InZrCu$_4$ in F$\bar{4}$3m, No. 216; MACE-MPA-0 (machine-learned potential); shear modulus (Hill average): 43.07 GPa; Young's modulus (Hill average): 115.2 GPa; elastic constant C11: 160.7 GPa; elastic constant C12: 97.09 GPa; elastic constant C44: 52.77 GPa; Poisson's ratio (Hill average): 0.338
Ni2AuIn in P4/mmm; DFT (PBEsol); shear modulus (Hill average): 67.32 GPa; Young's modulus (Hill average): 178.5 GPa; elastic constant C11: 250.9 GPa; elastic constant C12: 119.1 GPa; elastic constant C13: 146.8 GPa; elastic constant C33: 209.2 GPa
Mg$_3$ZnO$_2$S$_2$ in C2, No. 5; MACE-MPA-0 (machine-learned potential); shear modulus (Hill average): 25.64 GPa; Young's modulus (Hill average): 68.90 GPa; highest zone-centre vibration of the computed cell: 433.4 cm⁻¹; energy of mixing from Zn2OS and Mg2OS in the I-42d structure: -3.336 meV/atom; Poisson's ratio (Hill average): 0.344; longitudinal speed of sound in a polycrystal: 6.079 km/s
Li6PN in P-3m1, 2 + 2 superlattice; PET-OMat-S+D3(BJ) (machine-learned potential); shear modulus (Hill average): 22.08 GPa; Young's modulus (Hill average): 58.11 GPa; Poisson's ratio (Hill average): 0.316; longitudinal speed of sound in a polycrystal: 7.032 km/s; transverse speed of sound in a polycrystal: 3.648 km/s; elastic Debye temperature: 549.3 K
CaZnAsF in P4/nmm; PET-MAD-S 1.6 (machine-learned potential); shear modulus (Hill average): 29.95 GPa; Young's modulus (Hill average): 77.69 GPa; elastic constant C11: 139.9 GPa; elastic constant C12: 25.12 GPa; elastic constant C13: 38.86 GPa; elastic constant C33: 93.84 GPa
KRuF6 in R-3; DFT (PBEsol); shear modulus (Hill average): 2.50 GPa; Young's modulus (Hill average): 4.83 GPa; elastic constant C11: 4.45 GPa; elastic constant C12: -2.21 GPa; elastic constant C13: 1.55 GPa; elastic constant C33: 6.66 GPa
Mg2Ag2Ga2SeS5 in P1; PET-OMat-S (machine-learned potential); shear modulus (Hill average): 18.82 GPa; Young's modulus (Hill average): 50.62 GPa; highest zone-centre vibration of the computed cell: 371.3 cm⁻¹; energy of mixing from MgAgGaSe3 and MgAgGaS3 in the Cm structure: -5.049 meV/atom; Poisson's ratio (Hill average): 0.345; longitudinal speed of sound in a polycrystal: 4.541 km/s
Y$_2$Sc$_2$GaN$_5$ in Immm, No. 71; PET-OMAD-S (machine-learned potential) (remark: doubtful: the cell is unstable against strain in DFT); shear modulus (Hill average): 99.97 GPa; Young's modulus (Hill average): 252.7 GPa; Poisson's ratio (Hill average): 0.264; longitudinal speed of sound in a polycrystal: 7.506 km/s; transverse speed of sound in a polycrystal: 4.252 km/s; elastic Debye temperature: 610.9 K
BaPbMgO$_2$Br$_2$ in Cm, No. 8; SevenNet-l3i5 (machine-learned potential); shear modulus (Hill average): 14.90 GPa; Young's modulus (Hill average): 38.14 GPa; Poisson's ratio (Hill average): 0.280; longitudinal speed of sound in a polycrystal: 3.006 km/s; transverse speed of sound in a polycrystal: 1.662 km/s; elastic Debye temperature: 189.4 K
BaAu$_2$ZnGa in I$\bar{4}$m2, No. 119; PET-OMat-S (machine-learned potential); shear modulus (Hill average): 14.74 GPa; Young's modulus (Hill average): 40.51 GPa; elastic constant C11: 82.29 GPa; elastic constant C12: 42.52 GPa; elastic constant C13: 40.76 GPa; elastic constant C33: 70.21 GPa
RbSc$_2$F$_7$ in Cmmm, No. 65; PET-MAD-S 1.6 (machine-learned potential); shear modulus (Hill average): 42.87 GPa; Young's modulus (Hill average): 109.4 GPa; Poisson's ratio (Hill average): 0.276; longitudinal speed of sound in a polycrystal: 6.222 km/s; transverse speed of sound in a polycrystal: 3.463 km/s; elastic Debye temperature: 472.8 K
Ta3VW2C3 in P3m1; PET-OMat-S (machine-learned potential); shear modulus (Hill average): 123.4 GPa; Young's modulus (Hill average): 318.3 GPa; elastic constant C11: 448.6 GPa; elastic constant C12: 133.5 GPa; elastic constant C13: 162.7 GPa; elastic constant C33: 454.7 GPa